Calculated properties

Formula  System  Theory  Remark  Result
SiHCH3 adsorbed on δ-Ni2Si(100) (b < a < c setting) with Ni termination  -  rev-vdW-DF2  this method missed its lab check  formation energy w.r.t. CH4(g) + SiH4(g) + H2(g) -1.10 eV
NiCp adsorbed on Al/Ni-terminated NiAl(110) precovered with 2.1 I per nm²  simulation cell of 0.94 nm² in the surface plane  rev-vdW-DF2  this method missed its lab check on clean surfaces  formation energy w.r.t. Ni(s) + CH4(g) + H2(g) 4.85 eV; adsorption energy difference from the bare surface (positive if weaker) -0.11 eV
CH2 on I-precovered Ir(111) (5.8 I/nm²)  simulation cell of 1.03 nm² in the surface plane  r²SCAN+rVV10//rev-vdW-DF2  the same calculation in rev-vdW-DF2 missed its lab check on clean surfaces; an adsorbed state may be short-lived  formation energy (reference species: CH4(g), H2(g)) 1.13 eV; adsorption energy difference from the bare surface (positive if weaker) 0.49 eV
F on O's site in amorphous In-Ga-Zn oxide (In:Ga:Zn = 3:1:1)  at an O site originally bonded to Ga at 2.00 Å, In at 2.19 Å, In at 2.32 Å, In at 2.34 Å, Fermi level at the conduction band minimum, against ½F2 and ½O2  DFT-r2SCAN  a learned potential made the glass; not checked against measurements; one site in one model; in a larger cell the conduction band may take its electrons  defect formation energy, q = -1 0.37 eV
Ti(N(CH3)2) adsorbed on Al-terminated γ-TiAl(110)  -  RPBE//rev-vdW-DF2  the same calculation in rev-vdW-DF2 missed its lab check  formation energy (reference phases: Ti(s), CH4(g), NH3(g), H2(g)) 1.80 eV
cyclo[C(CHC)CHCHCHCHCH]* on Mo(111)  -  optB88-vdW//rev-vdW-DF2  the same calculation in rev-vdW-DF2 missed its lab check  formation energy (reference species: CH4(g), H2(g)) 6.38 eV
interstitial F in amorphous InGaZnO4 (cooled at 270 K/ps)  at a site where it rests at charge -1 as a fluoride ion, with F bonded to In at 2.09 Å, Zn at 2.14 Å, In at 2.35 Å, Fermi level at the conduction band minimum, against ½F2  HSE06 (relaxed in HSE06)  a learned potential made the glass; not checked against measurements; one site in one model  defect formation energy, q = -1 -2.95 eV
CH2C(CH)C(CH2)O/Ru(10-11) adsorption system  -  optB88-vdW//rev-vdW-DF2  the same calculation in rev-vdW-DF2 missed its lab check  formation energy w.r.t. CH4(g) + H2O(g) + H2(g) 3.82 eV
peroxo defect of charge +2 arising from hole self-trapping in noncrystalline In-Ga oxide (In:Ga molar ratio 1:5)  on atoms within a few Å of an O site at the top of the valence band, originally bonded to Ga at 1.77 Å, Ga at 1.79 Å, Fermi level at the conduction band minimum, against the perfect film  DD-PBE0  a learned potential made the glass; not checked against measurements, and a related check on crystals missed; one site in one model  defect formation energy, q = +2 5.41 eV
interstitial chlorine in amorphous indium zinc oxide (In:Zn = 1:3)  where the charge -1 state is a chloride ion with Cl bound to one Zn at 2.49 Å and one In at 2.83 Å, Fermi energy at the conduction band edge, relative to half a Cl2 molecule  DFT-r2SCAN  a learned potential made the glass; not checked against measurements; one site in one model  defect formation energy, q = -1 -0.77 eV
CH2CHCHCH/Rh(111) adsorption system  -  RPBE//rev-vdW-DF2  the same calculation in rev-vdW-DF2 missed its lab check  formation energy (reference species: CH4(g), H2(g)) 4.50 eV
O vacancy near the SiO2/strained-Si0.5Ge0.5(001) interface, strain set by Si  site with bonds to 2 Si in the amorphous SiO2 layer, 2.1 Å from interface 2, E_F at the top of the Si0.5Ge0.5 valence band, with respect to O2 molecules  DFT-r2SCAN  one site in one model; not checked against measurements  formation energy (q = 0) 6.11 eV
SiF2N(CH3)2 on Si-terminated MnP-type RhSi(011), axes b < a < c  -  RPBE//rev-vdW-DF2  the same calculation in rev-vdW-DF2 missed its lab check  ΔE_f (references: CH4(g), NH3(g), SiH4(g), HF(g), H2(g)) -1.28 eV
interstitial fluorine in amorphous indium zinc oxide (In:Zn = 5:1)  at a site where it rests at charge -1 as a fluoride ion, with F bonded to In at 2.29 Å, Zn at 2.30 Å, In at 2.35 Å, In at 2.65 Å, Fermi level at the conduction band minimum, against ½F2  HSE06 (relaxed in HSE06)  a learned potential made the glass; not checked against measurements; one site in one model  defect formation energy, q = -1 -2.98 eV
SiFN(CH3)2 on Si-terminated NiSi2(111)  -  RPBE//rev-vdW-DF2  the same calculation in rev-vdW-DF2 missed its lab check  ΔE_f (references: CH4(g), NH3(g), SiH4(g), HF(g), H2(g)) 1.05 eV
cyclo-C(CH2CH3)(SiI)CHCHCHCH_ads at the Ni/Si-terminated NiSi(111) surface  -  rev-vdW-DF2  this method missed its lab check  ΔE_form (ref. CH4(g), SiH4(g), HI(g), H2(g)) 4.17 eV
cyclo[CH2CH2CHCHCH] adsorbed on Si-terminated tetragonal MoSi2(112)  -  r²SCAN+rVV10//rev-vdW-DF2  the same calculation in rev-vdW-DF2 missed its lab check; the surface itself rearranges  formation energy (reference species: CH4(g), H2(g)) 4.44 eV
cyclo[CH2CH2CHCHCH2CHCHCH] adsorbed on Si-terminated PtSi(011) (axes b < a < c)  -  r²SCAN+rVV10//rev-vdW-DF2  the same calculation in rev-vdW-DF2 missed its lab check; the surface itself rearranges  formation energy (reference species: CH4(g), H2(g)) 7.11 eV
NH2/W(110) adsorption system  -  rev-vdW-DF2  this method missed its lab check  formation energy (reference species: NH3(g), H2(g)) -1.36 eV
CH3N(C)CH3/RhAl(110) with mixed Al/Rh termination  -  rev-vdW-DF2  this method missed its lab check  formation energy w.r.t. CH4(g) + NH3(g) + H2(g) 2.77 eV
SiH2Cl on Si-terminated C54 TiSi2(111) with a preadsorbed chlorine density of 10.3 × 10¹⁴ atoms/cm²  simulation cell of 1.36 nm² in the surface plane  rev-vdW-DF2  this method missed its lab check on clean surfaces; the surface itself rearranges; an adsorbed state may be short-lived; the layer has a lower arrangement that the search missed; may include a further rebuilding of the surface  formation energy w.r.t. SiH4(g) + HCl(g) + H2(g) -1.08 eV; adsorption energy difference from the bare surface (positive if weaker) 0.26 eV
interstitial H near the interface of amorphous Al2O3 on amorphous InGaZnO4  0.4 Å into the amorphous InGaZnO4 from interface 2, bonded to 1 O at charge +1, bonded to 1 In at charge -1, Fermi level at the VBM of amorphous InGaZnO4, against H2 molecules  HISS  one site in one model; not checked against measurements  formation energy (q = +1) -4.03 eV
single N-for-O substitution in amorphous-phase In2O3  O site originally coordinated by three In at 2.04, 2.05 and 2.10 Å, Fermi level at the CBM, relative to ½N2 and ½O2  DFT-HSE06  a learned potential made the glass; not checked against measurements, and a related check on crystals missed; one site in one model; may include the glass's own relaxation  defect formation energy, q = +1 4.34 eV; defect formation energy, q = -1 4.17 eV
N_O in amorphous In-Ga-Zn-O (In:Ga:Zn = 2:1:1)  O site originally coordinated by Zn (1.97 Å) and three In (2.16, 2.18, 2.26 Å), E_F at the CBM, referenced to ½N2 and ½O2  DFT-HSE06  a learned potential made the glass; not checked against measurements, and a related check on crystals missed; a single hole may be bound too weakly; one site in one model  defect formation energy, q = 0 4.98 eV
interstitial F in amorphous Ga-Zn oxide (Ga:Zn = 1:5)  at a site where it rests at charge -1 as a fluoride ion, with F bonded to Zn at 2.03 Å, Zn at 2.05 Å, Fermi level at the conduction band minimum, against ½F2  DD-PBE0  a learned potential made the glass; not checked against measurements; one site in one model  defect formation energy, q = -1 -3.72 eV
one added water molecule (whole or as two hydroxyls) in amorphous In-Zn oxide (In:Zn = 1:2)  at a site beside a void where it rests at charge 0 as two hydroxyls, with O bonded to Zn at 1.99 Å, Zn at 2.14 Å, In at 2.27 Å, and O bonded to Zn at 2.09 Å, In at 2.17 Å, Fermi level at the conduction band minimum, against water vapour  HSE06 (relaxed in HSE06)  a learned potential made the glass; not checked against measurements, and a related check on crystals missed; without dispersion; one site in one model  defect formation energy, q = 0 -1.36 eV
Mo2N(001) slab (β phase, Mo/N termination) with Mo(NH3)F adsorbed  -  rev-vdW-DF2  this method missed its lab check  formation energy (reference phases: Mo(s), HF(g), NH3(g), H2(g)) -1.03 eV
one added water molecule (whole or as two hydroxyls) in amorphous In-Zn oxide (In:Zn = 1:1)  at a site beside a void where it rests at charge 0 as two hydroxyls, with O bonded to Zn at 1.99 Å, Zn at 2.10 Å, In at 2.30 Å, and O bonded to In at 2.15 Å, In at 2.23 Å, Fermi level at the conduction band minimum, against water vapour  HSE06 (relaxed in HSE06)  a learned potential made the glass; not checked against measurements, and a related check on crystals missed; without dispersion; one site in one model  defect formation energy, q = 0 -1.04 eV
O vacancy near where SiO2 meets the (1-100) face of 4H-SiC  3.2 Å into the amorphous SiO2 from interface 2, at a site bonded to 2 Si, Fermi level at the VBM of 4H-SiC, against O2 molecules  HISS  one site in one model; not checked against measurements  formation energy (q = +1) 6.80 eV; formation energy (q = 0) 6.74 eV
CH2CCHC adsorbed on Co/Si-terminated CoSi(100)  -  rev-vdW-DF2  this method missed its lab check  formation energy (reference species: CH4(g), H2(g)) 4.82 eV